Relaxed structures from a DFT study of H at the coincidence interface of Cu(111) with W(110)

They can include metastable forms and reference structures, such as a clean host or a free molecule. Learned potentials proposed many of the starting structures, and made any amorphous part.

A periodic cell (Cu120HW64), relaxed in r2SCAN with the first 36 atoms held:
185
Lattice="0 8.7579 0 -12.641 0 0 0 0.7303 21.6054" pbc="T T T"
W -0.008 2.207 18.65
W -1.585 4.397 18.65
W -0.008 6.586 18.65
W -1.585 8.776 18.65
W -6.326 2.131 18.687
W -9.49 2.154 18.694
W -3.163 2.186 18.675
W -7.908 4.32 18.687
W -4.744 4.343 18.694
W -11.07 4.376 18.675
W -9.49 6.533 18.694
W -6.326 6.51 18.687
W -3.163 6.565 18.675
W -7.908 8.699 18.687
W -4.744 8.722 18.694
W -11.07 8.755 18.675
Cu -0.149 0.766 20.852
Cu -2.719 0.875 20.915
Cu -7.755 1.314 20.92
Cu -1.443 2.955 20.852
Cu -11.514 3.065 20.915
Cu -6.479 3.503 20.92
Cu -0.149 5.145 20.852
Cu -2.719 5.254 20.915
Cu -7.755 5.693 20.92
Cu -1.443 7.334 20.852
Cu -11.514 7.444 20.915
Cu -6.479 7.882 20.92
Cu -10.264 1.044 20.977
Cu -5.219 1.21 20.967
Cu -3.969 3.233 20.977
Cu -9.015 3.4 20.967
Cu -10.264 5.423 20.977
Cu -5.219 5.589 20.967
Cu -3.969 7.612 20.977
Cu -9.015 7.779 20.967
Cu -0.15 1.705 1.345
Cu -1.421 3.895 1.345
Cu -0.149 6.084 1.346
Cu -1.422 8.274 1.345
Cu -2.695 1.739 1.379
Cu -10.237 1.799 1.414
Cu -7.723 1.887 1.43
Cu -5.234 1.856 1.44
Cu -11.516 3.927 1.378
Cu -8.972 4.045 1.436
Cu -3.972 3.99 1.418
Cu -6.482 4.076 1.433
Cu -2.696 6.118 1.378
Cu -10.237 6.177 1.416
Cu -5.235 6.234 1.442
Cu -7.724 6.265 1.432
Cu -11.515 8.306 1.378
Cu -8.972 8.424 1.435
Cu -3.972 8.368 1.42
Cu -6.482 8.454 1.433
Cu -11.518 1.042 3.429
Cu -1.404 1.028 3.414
Cu -2.67 3.234 3.434
Cu -0.143 3.217 3.413
Cu -11.518 5.421 3.432
Cu -1.405 5.408 3.413
Cu -2.67 7.612 3.437
Cu -0.143 7.596 3.413
Cu -8.982 1.09 3.489
Cu -6.464 1.103 3.507
Cu -3.939 1.069 3.472
Cu -10.249 3.256 3.461
Cu -7.72 3.292 3.504
Cu -5.203 3.283 3.498
Cu -3.939 5.449 3.472
Cu -8.982 5.467 3.494
Cu -6.466 5.482 3.513
Cu -10.249 7.633 3.462
Cu -7.722 7.669 3.507
Cu -5.206 7.66 3.502
Cu -10.249 0.319 5.513
Cu -2.643 0.306 5.499
Cu -0.13 0.29 5.486
Cu -11.515 2.489 5.492
Cu -8.98 2.536 5.542
Cu -3.908 2.521 5.526
Cu -1.385 2.482 5.485
Cu -10.25 4.697 5.521
Cu -2.643 4.686 5.497
Cu -0.133 4.671 5.484
Cu -11.514 6.867 5.497
Cu -8.98 6.908 5.549
Cu -3.911 6.9 5.528
Cu -1.385 6.861 5.487
Cu -7.709 0.362 5.564
Cu -5.179 0.354 5.559
Cu -6.439 2.559 5.566
Cu -7.711 4.738 5.575
Cu -5.177 4.735 5.559
Cu -6.448 6.934 5.577
Cu -2.617 1.736 7.561
Cu -0.129 1.695 7.57
Cu -10.263 1.77 7.556
Cu -7.686 1.884 7.597
Cu -5.154 1.853 7.612
Cu -11.525 3.909 7.557
Cu -1.368 3.89 7.569
Cu -8.984 4.017 7.603
Cu -3.879 3.984 7.58
Cu -6.428 4.072 7.638
Cu -10.261 6.144 7.573
Cu -2.617 6.115 7.56
Cu -0.126 6.074 7.573
Cu -7.706 6.243 7.633
Cu -5.159 6.232 7.614
Cu -11.519 8.287 7.561
Cu -1.367 8.269 7.57
Cu -8.981 8.384 7.579
Cu -6.434 8.447 7.637
Cu -3.88 8.364 7.581
Cu -8.918 1.165 9.537
Cu -11.488 0.893 9.644
Cu -3.9 1.103 9.632
Cu -2.649 3.125 9.641
Cu -10.227 3.235 9.611
Cu -3.899 5.482 9.629
Cu -2.65 7.505 9.638
Cu -10.218 7.614 9.619
Cu -1.392 0.826 9.69
Cu -6.415 1.349 9.734
Cu -0.103 3.001 9.697
Cu -7.705 3.521 9.729
Cu -5.148 3.451 9.684
Cu -1.389 5.206 9.687
Cu -11.477 5.273 9.653
Cu -8.973 5.586 9.666
Cu -6.417 5.725 9.739
Cu -0.102 7.378 9.701
Cu -5.148 7.829 9.684
Cu -7.693 7.873 9.722
H -9.499 1.608 11.076
W -11.106 2.206 11.945
W -4.744 2.152 11.928
W -1.58 2.207 11.919
W -6.312 4.322 11.949
W -9.485 4.36 11.927
W -3.161 4.373 11.913
W -0.011 4.408 11.922
W -7.896 6.509 11.945
W -4.737 6.531 11.927
W -11.059 6.567 11.909
W -1.583 6.586 11.92
W -9.469 8.7 11.939
W -6.318 8.697 11.949
W -3.16 8.749 11.912
W -0.003 8.776 11.925
W -7.869 2.146 11.964
W -9.483 2.166 14.185
W -6.322 2.151 14.185
W -3.164 2.177 14.164
W -0.004 2.193 14.166
W -7.903 4.342 14.185
W -11.063 4.374 14.17
W -4.742 4.351 14.175
W -1.585 4.38 14.161
W -9.483 6.541 14.176
W -6.322 6.528 14.182
W -3.164 6.556 14.165
W -0.001 6.571 14.162
W -11.062 8.746 14.168
W -7.903 8.717 14.185
W -4.742 8.729 14.174
W -1.584 8.758 14.16
W -11.064 2.179 16.432
W -7.904 2.15 16.447
W -4.743 2.162 16.444
W -1.586 2.191 16.423
W -6.323 4.34 16.447
W -9.484 4.352 16.441
W -3.165 4.369 16.431
W -0.003 4.381 16.422
W -7.904 6.529 16.447
W -4.744 6.542 16.442
W -11.062 6.558 16.432
W -1.584 6.569 16.421
W -9.484 8.73 16.441
W -6.323 8.718 16.447
W -3.165 8.747 16.431
W -0.002 8.759 16.421

A periodic cell (Cu119HW64), relaxed in r2SCAN with the first 36 atoms held:
184
Lattice="0 8.7579 0 -12.641 0 0 0 0.7303 21.6054" pbc="T T T"
W -0.008 2.207 18.65
W -1.585 4.397 18.65
W -0.008 6.586 18.65
W -1.585 8.776 18.65
W -6.326 2.131 18.687
W -9.49 2.154 18.694
W -3.163 2.186 18.675
W -7.908 4.32 18.687
W -4.744 4.343 18.694
W -11.07 4.376 18.675
W -9.49 6.533 18.694
W -6.326 6.51 18.687
W -3.163 6.565 18.675
W -7.908 8.699 18.687
W -4.744 8.722 18.694
W -11.07 8.755 18.675
Cu -0.149 0.766 20.852
Cu -2.719 0.875 20.915
Cu -7.755 1.314 20.92
Cu -1.443 2.955 20.852
Cu -11.514 3.065 20.915
Cu -6.479 3.503 20.92
Cu -0.149 5.145 20.852
Cu -2.719 5.254 20.915
Cu -7.755 5.693 20.92
Cu -1.443 7.334 20.852
Cu -11.514 7.444 20.915
Cu -6.479 7.882 20.92
Cu -10.264 1.044 20.977
Cu -5.219 1.21 20.967
Cu -3.969 3.233 20.977
Cu -9.015 3.4 20.967
Cu -10.264 5.423 20.977
Cu -5.219 5.589 20.967
Cu -3.969 7.612 20.977
Cu -9.015 7.779 20.967
Cu -0.154 1.699 1.348
Cu -1.427 3.888 1.348
Cu -0.153 6.078 1.347
Cu -1.427 8.268 1.347
Cu -2.702 1.733 1.384
Cu -10.239 1.795 1.42
Cu -7.728 1.882 1.442
Cu -11.518 3.922 1.383
Cu -8.975 4.041 1.445
Cu -3.978 3.984 1.424
Cu -6.486 4.071 1.443
Cu -2.701 6.113 1.381
Cu -10.241 6.173 1.423
Cu -5.241 6.233 1.447
Cu -7.73 6.262 1.438
Cu -11.519 8.301 1.38
Cu -8.978 8.42 1.444
Cu -3.979 8.365 1.425
Cu -6.488 8.452 1.444
Cu -5.24 1.852 1.452
Cu -11.524 1.035 3.434
Cu -1.414 1.018 3.418
Cu -2.683 3.223 3.446
Cu -0.152 3.208 3.416
Cu -11.529 5.411 3.439
Cu -1.415 5.396 3.417
Cu -2.681 7.604 3.439
Cu -0.152 7.586 3.413
Cu -8.989 1.084 3.507
Cu -6.473 1.098 3.535
Cu -3.95 1.062 3.489
Cu -10.255 3.248 3.475
Cu -7.727 3.285 3.525
Cu -5.213 3.276 3.521
Cu -3.95 5.441 3.477
Cu -8.991 5.462 3.507
Cu -6.476 5.479 3.523
Cu -10.259 7.628 3.474
Cu -7.733 7.665 3.523
Cu -5.217 7.658 3.517
Cu -10.26 0.314 5.532
Cu -2.655 0.292 5.506
Cu -0.142 0.278 5.485
Cu -11.527 2.478 5.503
Cu -1.399 2.468 5.488
Cu -10.267 4.691 5.534
Cu -2.662 4.671 5.506
Cu -0.153 4.653 5.496
Cu -1.399 6.848 5.486
Cu -11.532 6.856 5.503
Cu -3.924 6.89 5.532
Cu -5.189 0.349 5.597
Cu -7.721 0.357 5.599
Cu -8.986 2.528 5.572
Cu -6.448 2.548 5.612
Cu -3.925 2.506 5.559
Cu -7.726 4.737 5.588
Cu -5.192 4.733 5.576
Cu -8.997 6.908 5.57
Cu -6.464 6.934 5.597
Cu -2.634 1.699 7.577
Cu -0.153 1.677 7.576
Cu -10.28 1.772 7.582
Cu -11.559 3.898 7.568
Cu -1.416 3.852 7.594
Cu -9.009 4.025 7.617
Cu -3.906 3.961 7.603
Cu -6.457 4.077 7.65
Cu -10.288 6.149 7.584
Cu -2.64 6.091 7.557
Cu -0.163 6.051 7.58
Cu -5.174 6.244 7.634
Cu -11.541 8.28 7.564
Cu -1.385 8.252 7.574
Cu -8.996 8.407 7.621
Cu -3.877 8.353 7.599
Cu -5.136 1.824 7.71
Cu -7.713 1.875 7.662
Cu -7.727 6.256 7.654
Cu -6.431 8.451 7.684
Cu -11.506 0.909 9.648
Cu -10.272 3.271 9.628
Cu -11.519 5.285 9.647
Cu -3.928 5.474 9.627
Cu -2.636 7.439 9.63
Cu -10.252 7.649 9.628
Cu -1.427 0.786 9.701
Cu -9.021 1.261 9.69
Cu -2.811 2.943 9.678
Cu -0.167 2.975 9.698
Cu -5.229 3.514 9.687
Cu -7.748 3.582 9.749
Cu -1.446 5.115 9.713
Cu -9.005 5.642 9.685
Cu -0.126 7.365 9.694
Cu -5.062 8.025 9.725
Cu -6.465 1.411 9.773
Cu -6.422 5.846 9.766
Cu -7.721 7.967 9.755
H -3.969 1.057 10.555
W -4.712 2.147 11.874
W -11.051 2.182 11.911
W -1.549 2.217 11.933
W -9.479 4.343 11.927
W -6.323 4.331 11.945
W -12.626 4.397 11.918
W -3.151 4.372 11.901
W -4.741 6.542 11.915
W -11.051 6.565 11.912
W -1.57 6.58 11.91
W -9.478 8.725 11.928
W -12.639 8.772 11.919
W -3.172 8.764 11.86
W -7.893 2.139 11.956
W -7.904 6.511 11.95
W -6.341 8.694 11.969
W -3.162 2.176 14.148
W -3.159 6.562 14.147
W -12.639 2.192 14.161
W -9.48 2.162 14.175
W -6.318 2.153 14.175
W -7.899 4.341 14.183
W -4.74 4.347 14.158
W -11.059 4.367 14.166
W -1.582 4.383 14.156
W -9.48 6.542 14.177
W -6.316 6.527 14.182
W 0.001 6.569 14.157
W -11.06 8.748 14.163
W -7.901 8.717 14.186
W -4.737 8.733 14.161
W -1.58 8.757 14.15
W -7.901 2.15 16.445
W -11.062 2.179 16.43
W -4.741 2.163 16.436
W -1.585 2.191 16.417
W -6.319 4.339 16.445
W -9.481 4.352 16.44
W -3.164 4.369 16.423
W -0.002 4.38 16.42
W -7.902 6.529 16.446
W -4.74 6.542 16.435
W -11.062 6.558 16.43
W -1.584 6.57 16.418
W -9.482 8.73 16.441
W -6.319 8.719 16.444
W -3.163 8.748 16.424
W -0.002 8.759 16.418

A periodic cell (Cu120HW64), relaxed in r2SCAN with the first 36 atoms held:
185
Lattice="0 8.7579 0 -12.641 0 0 0 0.7303 21.6054" pbc="T T T"
W -0.008 2.207 18.65
W -1.585 4.397 18.65
W -0.008 6.586 18.65
W -1.585 8.776 18.65
W -6.326 2.131 18.687
W -9.49 2.154 18.694
W -3.163 2.186 18.675
W -7.908 4.32 18.687
W -4.744 4.343 18.694
W -11.07 4.376 18.675
W -9.49 6.533 18.694
W -6.326 6.51 18.687
W -3.163 6.565 18.675
W -7.908 8.699 18.687
W -4.744 8.722 18.694
W -11.07 8.755 18.675
Cu -0.149 0.766 20.852
Cu -2.719 0.875 20.915
Cu -7.755 1.314 20.92
Cu -1.443 2.955 20.852
Cu -11.514 3.065 20.915
Cu -6.479 3.503 20.92
Cu -0.149 5.145 20.852
Cu -2.719 5.254 20.915
Cu -7.755 5.693 20.92
Cu -1.443 7.334 20.852
Cu -11.514 7.444 20.915
Cu -6.479 7.882 20.92
Cu -10.264 1.044 20.977
Cu -5.219 1.21 20.967
Cu -3.969 3.233 20.977
Cu -9.015 3.4 20.967
Cu -10.264 5.423 20.977
Cu -5.219 5.589 20.967
Cu -3.969 7.612 20.977
Cu -9.015 7.779 20.967
Cu -0.156 1.713 1.346
Cu -1.429 3.902 1.346
Cu -0.156 6.092 1.344
Cu -1.428 8.281 1.345
Cu -2.703 1.744 1.379
Cu -10.243 1.806 1.418
Cu -7.732 1.893 1.432
Cu -5.244 1.861 1.439
Cu -11.522 3.935 1.38
Cu -3.979 3.995 1.416
Cu -8.981 4.053 1.438
Cu -6.491 4.082 1.432
Cu -2.703 6.124 1.378
Cu -10.243 6.186 1.418
Cu -5.244 6.24 1.441
Cu -7.732 6.272 1.434
Cu -11.521 8.314 1.38
Cu -8.979 8.431 1.44
Cu -3.98 8.373 1.419
Cu -6.491 8.459 1.434
Cu -1.418 1.04 3.413
Cu -11.529 1.056 3.433
Cu -2.685 3.243 3.435
Cu -0.156 3.23 3.411
Cu -11.53 5.435 3.43
Cu -1.417 5.419 3.41
Cu -2.684 7.623 3.434
Cu -0.155 7.608 3.411
Cu -8.994 1.103 3.499
Cu -6.48 1.112 3.509
Cu -3.954 1.078 3.471
Cu -10.261 3.269 3.468
Cu -7.737 3.304 3.506
Cu -5.219 3.292 3.495
Cu -8.995 5.482 3.498
Cu -6.48 5.492 3.511
Cu -3.953 5.458 3.47
Cu -10.26 7.649 3.467
Cu -7.735 7.681 3.515
Cu -5.22 7.67 3.503
Cu -10.267 0.341 5.527
Cu -2.662 0.32 5.497
Cu -0.149 0.309 5.483
Cu -11.533 2.509 5.495
Cu -3.931 2.535 5.526
Cu -1.403 2.499 5.482
Cu -10.271 4.722 5.523
Cu -2.659 4.702 5.492
Cu -0.149 4.688 5.481
Cu -11.533 6.889 5.495
Cu -3.927 6.913 5.527
Cu -1.402 6.878 5.482
Cu -7.728 0.376 5.581
Cu -5.201 0.364 5.563
Cu -8.998 2.556 5.559
Cu -6.466 2.57 5.564
Cu -5.194 4.746 5.556
Cu -7.735 4.759 5.575
Cu -8.999 6.933 5.562
Cu -6.466 6.944 5.581
Cu -0.151 1.718 7.565
Cu -10.286 1.799 7.58
Cu -2.635 1.752 7.559
Cu -7.755 1.875 7.627
Cu -5.159 1.851 7.605
Cu -11.548 3.936 7.558
Cu -1.387 3.912 7.562
Cu -3.887 4.005 7.575
Cu -9.021 4.058 7.608
Cu -6.455 4.135 7.62
Cu -2.634 6.137 7.557
Cu -0.15 6.097 7.566
Cu -10.287 6.185 7.578
Cu -7.735 6.276 7.649
Cu -5.175 6.25 7.62
Cu -11.548 8.315 7.561
Cu -1.389 8.29 7.565
Cu -9.008 8.426 7.618
Cu -6.457 8.449 7.648
Cu -3.901 8.376 7.584
H -6.49 2.711 8.648
Cu -11.512 0.929 9.644
Cu -3.898 1.109 9.641
Cu -2.659 3.136 9.634
Cu -10.262 3.281 9.624
Cu -11.508 5.308 9.645
Cu -3.911 5.502 9.627
Cu -2.661 7.516 9.642
Cu -10.263 7.662 9.633
Cu -1.399 0.837 9.688
Cu -9.022 1.253 9.697
Cu -0.128 3.022 9.691
Cu -5.141 3.48 9.713
Cu -1.403 5.218 9.688
Cu -9.01 5.645 9.682
Cu -0.129 7.399 9.692
Cu -5.161 7.849 9.693
Cu -7.739 7.939 9.749
Cu -6.437 1.349 9.78
Cu -7.753 3.574 9.769
Cu -6.441 5.769 9.761
W -4.734 2.15 11.941
W -11.05 2.181 11.912
W -1.577 2.205 11.921
W -9.466 4.338 11.919
W -12.634 4.394 11.921
W -3.161 4.371 11.907
W -4.736 6.531 11.933
W -11.05 6.56 11.914
W -1.576 6.583 11.922
W -9.472 8.718 11.935
W -3.154 8.75 11.92
W -12.633 8.772 11.922
W -7.897 2.13 11.97
W -6.315 4.325 11.971
W -7.894 6.51 11.957
W -6.317 8.696 11.958
W -6.319 2.146 14.191
W -12.639 2.187 14.16
W -9.482 2.16 14.179
W -3.159 2.175 14.168
W -7.902 4.338 14.19
W -4.738 4.348 14.179
W -11.059 4.365 14.165
W -1.58 4.376 14.159
W -9.481 6.537 14.177
W -6.319 6.527 14.19
W -12.638 6.566 14.161
W -3.159 6.552 14.165
W -11.06 8.744 14.166
W -7.901 8.714 14.19
W -4.738 8.725 14.18
W -1.579 8.755 14.161
W -7.904 2.148 16.449
W -11.062 2.176 16.431
W -4.741 2.16 16.444
W -1.582 2.188 16.421
W -6.321 4.338 16.45
W -9.484 4.35 16.442
W -3.162 4.367 16.431
W 0 4.378 16.42
W -7.903 6.527 16.449
W -4.74 6.539 16.444
W -11.061 6.555 16.43
W -1.582 6.567 16.421
W -9.483 8.728 16.442
W -3.162 8.745 16.431
W 0 8.756 16.421
W -6.321 8.717 16.45

A periodic cell (Cu120HW64), relaxed in r2SCAN with the first 36 atoms held:
185
Lattice="0 8.7579 0 -12.641 0 0 0 0.7303 21.6054" pbc="T T T"
W -0.008 2.207 18.65
W -1.585 4.397 18.65
W -0.008 6.586 18.65
W -1.585 8.776 18.65
W -6.326 2.131 18.687
W -9.49 2.154 18.694
W -3.163 2.186 18.675
W -7.908 4.32 18.687
W -4.744 4.343 18.694
W -11.07 4.376 18.675
W -9.49 6.533 18.694
W -6.326 6.51 18.687
W -3.163 6.565 18.675
W -7.908 8.699 18.687
W -4.744 8.722 18.694
W -11.07 8.755 18.675
Cu -0.149 0.766 20.852
Cu -2.719 0.875 20.915
Cu -7.755 1.314 20.92
Cu -1.443 2.955 20.852
Cu -11.514 3.065 20.915
Cu -6.479 3.503 20.92
Cu -0.149 5.145 20.852
Cu -2.719 5.254 20.915
Cu -7.755 5.693 20.92
Cu -1.443 7.334 20.852
Cu -11.514 7.444 20.915
Cu -6.479 7.882 20.92
Cu -10.264 1.044 20.977
Cu -5.219 1.21 20.967
Cu -3.969 3.233 20.977
Cu -9.015 3.4 20.967
Cu -10.264 5.423 20.977
Cu -5.219 5.589 20.967
Cu -3.969 7.612 20.977
Cu -9.015 7.779 20.967
Cu -0.152 1.712 1.346
Cu -1.424 3.9 1.345
Cu -0.152 6.09 1.345
Cu -1.424 8.279 1.345
Cu -2.697 1.744 1.377
Cu -10.239 1.806 1.417
Cu -7.729 1.893 1.432
Cu -5.239 1.861 1.438
Cu -11.517 3.935 1.377
Cu -3.976 3.994 1.418
Cu -8.975 4.052 1.439
Cu -6.486 4.081 1.435
Cu -2.698 6.122 1.379
Cu -10.238 6.185 1.418
Cu -5.239 6.238 1.44
Cu -7.727 6.271 1.433
Cu -11.518 8.313 1.379
Cu -8.975 8.431 1.439
Cu -3.976 8.372 1.417
Cu -6.487 8.46 1.433
Cu -1.41 1.037 3.413
Cu -11.521 1.055 3.43
Cu -2.675 3.242 3.434
Cu -0.145 3.229 3.408
Cu -11.521 5.434 3.431
Cu -1.408 5.417 3.412
Cu -2.677 7.62 3.435
Cu -0.146 7.607 3.412
Cu -8.987 1.101 3.498
Cu -6.473 1.113 3.506
Cu -3.944 1.078 3.464
Cu -10.252 3.269 3.465
Cu -7.727 3.302 3.511
Cu -5.211 3.289 3.499
Cu -8.985 5.482 3.498
Cu -6.471 5.49 3.515
Cu -3.945 5.456 3.472
Cu -10.252 7.647 3.467
Cu -7.727 7.681 3.511
Cu -5.212 7.667 3.496
Cu -10.256 0.338 5.525
Cu -2.651 0.32 5.494
Cu -0.135 0.307 5.482
Cu -5.187 0.365 5.543
Cu -11.517 2.507 5.494
Cu -3.912 2.532 5.523
Cu -1.385 2.498 5.476
Cu -10.254 4.719 5.525
Cu -2.647 4.699 5.495
Cu -0.133 4.686 5.482
Cu -11.518 6.885 5.496
Cu -3.92 6.908 5.527
Cu -1.389 6.875 5.482
Cu -7.72 0.379 5.576
Cu -8.99 2.553 5.557
Cu -6.459 2.567 5.574
Cu -5.186 4.739 5.561
Cu -7.718 4.754 5.581
Cu -8.985 6.93 5.56
Cu -6.453 6.943 5.578
Cu -2.603 1.761 7.549
Cu -0.124 1.716 7.564
Cu -10.267 1.793 7.576
Cu -7.729 1.897 7.638
Cu -5.163 1.91 7.592
Cu -11.524 3.929 7.561
Cu -1.365 3.914 7.559
Cu -8.993 4.048 7.611
Cu -3.879 4.005 7.583
Cu -2.618 6.132 7.558
Cu -0.129 6.094 7.567
Cu -10.269 6.171 7.578
Cu -5.165 6.229 7.617
Cu -7.716 6.262 7.646
Cu -11.525 8.308 7.561
Cu -1.366 8.288 7.561
Cu -8.993 8.42 7.614
Cu -6.471 8.437 7.622
Cu -3.864 8.365 7.569
Cu -6.443 4.082 7.651
H -5.237 0.475 8.619
Cu -11.48 0.914 9.649
Cu -2.637 3.159 9.629
Cu -10.231 3.259 9.628
Cu -3.887 5.514 9.633
Cu -2.624 7.524 9.641
Cu -10.236 7.638 9.629
Cu -1.374 0.845 9.678
Cu -3.859 1.142 9.651
Cu -8.984 1.239 9.675
Cu -0.103 3.016 9.692
Cu -5.14 3.492 9.706
Cu -7.715 3.553 9.74
Cu -1.379 5.223 9.685
Cu -11.482 5.29 9.65
Cu -8.987 5.618 9.682
Cu -0.101 7.393 9.694
Cu -5.132 7.829 9.722
Cu -6.435 1.395 9.771
Cu -6.427 5.756 9.751
Cu -7.727 7.921 9.752
W -7.895 2.129 11.947
W -11.059 2.186 11.913
W -4.744 2.153 11.944
W -1.583 2.205 11.915
W -9.477 4.342 11.927
W -3.162 4.371 11.913
W 0.001 4.396 11.922
W -4.747 6.526 11.937
W -11.058 6.564 11.914
W -1.579 6.583 11.922
W -9.477 8.721 11.927
W -3.164 8.747 11.917
W 0.001 8.775 11.921
W -6.323 4.32 11.958
W -7.9 6.509 11.956
W -6.326 8.698 11.971
W -6.324 2.148 14.189
W -9.485 2.161 14.176
W -3.163 2.174 14.166
W -0.003 2.188 14.158
W -7.906 4.337 14.186
W -4.743 4.348 14.18
W -11.063 4.366 14.165
W -1.584 4.376 14.159
W -9.485 6.54 14.176
W -6.323 6.524 14.19
W -3.163 6.552 14.167
W -0.001 6.567 14.16
W -11.063 8.746 14.164
W -7.906 8.718 14.187
W -4.742 8.726 14.18
W -1.583 8.755 14.161
W -7.906 2.149 16.448
W -11.063 2.177 16.43
W -4.743 2.161 16.444
W -1.584 2.189 16.421
W -6.324 4.338 16.449
W -9.485 4.351 16.441
W -3.164 4.367 16.431
W -0.002 4.378 16.42
W -7.906 6.527 16.447
W -4.743 6.54 16.445
W -11.063 6.556 16.43
W -1.584 6.567 16.421
W -9.486 8.729 16.442
W -6.324 8.717 16.449
W -3.164 8.745 16.432
W -0.002 8.757 16.42

A periodic cell (Cu120HW64), relaxed in r2SCAN with the first 36 atoms held:
185
Lattice="0 8.7579 0 -12.641 0 0 0 0.7303 21.6054" pbc="T T T"
W -0.008 2.207 18.65
W -1.585 4.397 18.65
W -0.008 6.586 18.65
W -1.585 8.776 18.65
W -6.326 2.131 18.687
W -9.49 2.154 18.694
W -3.163 2.186 18.675
W -7.908 4.32 18.687
W -4.744 4.343 18.694
W -11.07 4.376 18.675
W -9.49 6.533 18.694
W -6.326 6.51 18.687
W -3.163 6.565 18.675
W -7.908 8.699 18.687
W -4.744 8.722 18.694
W -11.07 8.755 18.675
Cu -0.149 0.766 20.852
Cu -2.719 0.875 20.915
Cu -7.755 1.314 20.92
Cu -1.443 2.955 20.852
Cu -11.514 3.065 20.915
Cu -6.479 3.503 20.92
Cu -0.149 5.145 20.852
Cu -2.719 5.254 20.915
Cu -7.755 5.693 20.92
Cu -1.443 7.334 20.852
Cu -11.514 7.444 20.915
Cu -6.479 7.882 20.92
Cu -10.264 1.044 20.977
Cu -5.219 1.21 20.967
Cu -3.969 3.233 20.977
Cu -9.015 3.4 20.967
Cu -10.264 5.423 20.977
Cu -5.219 5.589 20.967
Cu -3.969 7.612 20.977
Cu -9.015 7.779 20.967
Cu -0.16 1.701 1.343
Cu -1.433 3.891 1.341
Cu -0.161 6.081 1.346
Cu -1.433 8.268 1.343
Cu -2.708 1.734 1.375
Cu -10.249 1.798 1.419
Cu -7.739 1.885 1.435
Cu -5.25 1.853 1.439
Cu -11.526 3.926 1.377
Cu -8.986 4.045 1.44
Cu -3.988 3.986 1.414
Cu -6.498 4.074 1.434
Cu -2.708 6.113 1.378
Cu -10.25 6.178 1.419
Cu -5.25 6.232 1.439
Cu -7.739 6.265 1.434
Cu -11.527 8.304 1.38
Cu -8.987 8.424 1.441
Cu -3.986 8.364 1.417
Cu -6.498 8.453 1.434
Cu -11.542 1.038 3.432
Cu -1.429 1.018 3.405
Cu -2.697 3.227 3.425
Cu -0.166 3.212 3.405
Cu -11.542 5.418 3.432
Cu -1.429 5.399 3.411
Cu -2.694 7.604 3.434
Cu -0.167 7.589 3.413
Cu -9.008 1.09 3.501
Cu -6.491 1.1 3.513
Cu -3.963 1.062 3.467
Cu -10.273 3.255 3.467
Cu -7.748 3.29 3.512
Cu -5.232 3.277 3.497
Cu -3.964 5.441 3.467
Cu -9.007 5.47 3.498
Cu -6.492 5.48 3.51
Cu -10.273 7.635 3.47
Cu -7.747 7.67 3.512
Cu -5.23 7.656 3.499
Cu -10.285 0.321 5.529
Cu -2.678 0.29 5.493
Cu -0.169 0.278 5.484
Cu -11.547 2.487 5.494
Cu -3.949 2.511 5.517
Cu -1.422 2.47 5.463
Cu -10.28 4.702 5.524
Cu -2.682 4.671 5.492
Cu -0.164 4.66 5.483
Cu -1.421 6.846 5.485
Cu -11.549 6.863 5.498
Cu -3.945 6.885 5.523
Cu -5.215 0.345 5.557
Cu -7.747 0.363 5.579
Cu -9.014 2.538 5.561
Cu -6.484 2.553 5.576
Cu -7.747 4.744 5.575
Cu -5.219 4.726 5.553
Cu -9.014 6.917 5.56
Cu -6.482 6.932 5.577
Cu -2.696 1.705 7.534
Cu -0.146 1.675 7.544
Cu -1.418 3.895 7.547
Cu -10.297 1.778 7.58
Cu -5.21 1.836 7.609
Cu -7.751 1.875 7.64
Cu -11.551 3.916 7.558
Cu -9.02 4.032 7.609
Cu -3.941 3.968 7.573
Cu -6.485 4.065 7.635
Cu -2.666 6.09 7.564
Cu -0.17 6.063 7.573
Cu -10.298 6.158 7.578
Cu -5.207 6.215 7.61
Cu -7.75 6.255 7.64
Cu -1.417 8.242 7.574
Cu -11.564 8.28 7.564
Cu -3.928 8.332 7.577
Cu -9.024 8.41 7.613
Cu -6.481 8.442 7.639
H -1.424 2.366 8.654
Cu -3.976 1.044 9.627
Cu -10.262 3.265 9.624
Cu -11.523 5.29 9.646
Cu -3.959 5.432 9.629
Cu -10.264 7.633 9.629
Cu -1.438 0.779 9.729
Cu -11.506 0.898 9.651
Cu -9.018 1.239 9.684
Cu -6.478 1.337 9.737
Cu -0.114 3 9.725
Cu -2.741 3.095 9.681
Cu -5.219 3.415 9.668
Cu -7.754 3.533 9.742
Cu -1.435 5.192 9.702
Cu -9.02 5.614 9.682
Cu -6.474 5.713 9.736
Cu -0.145 7.378 9.696
Cu -2.714 7.463 9.652
Cu -5.215 7.784 9.673
Cu -7.754 7.911 9.74
W -11.053 2.182 11.908
W -4.724 2.156 11.918
W -9.47 4.34 11.929
W -12.632 4.399 11.93
W -3.148 4.381 11.925
W -4.728 6.536 11.926
W -11.051 6.561 11.913
W -1.569 6.587 11.927
W -9.469 8.719 11.928
W -6.31 8.702 11.95
W -12.63 8.776 11.924
W -3.148 8.758 11.914
W -7.889 2.131 11.954
W -1.568 2.209 11.957
W -6.309 4.322 11.95
W -7.89 6.509 11.951
W -12.634 2.19 14.166
W -9.476 2.161 14.176
W -6.316 2.151 14.182
W -3.159 2.179 14.169
W -7.897 4.339 14.183
W -11.055 4.367 14.166
W -4.737 4.353 14.175
W -1.577 4.383 14.168
W -9.477 6.54 14.175
W -6.316 6.529 14.183
W -12.635 6.571 14.164
W -3.158 6.56 14.167
W -11.054 8.746 14.166
W -7.897 8.718 14.183
W -4.737 8.732 14.173
W -1.577 8.757 14.166
W -11.058 2.178 16.431
W -7.901 2.15 16.446
W -4.741 2.163 16.442
W -1.581 2.191 16.423
W -6.32 4.34 16.447
W -12.639 4.38 16.422
W -9.48 4.352 16.441
W -3.162 4.37 16.432
W -7.901 6.529 16.446
W -4.74 6.543 16.441
W -11.059 6.557 16.43
W -1.581 6.57 16.424
W -9.48 8.73 16.441
W -6.32 8.719 16.446
W -3.162 8.748 16.432
W -12.638 8.758 16.422
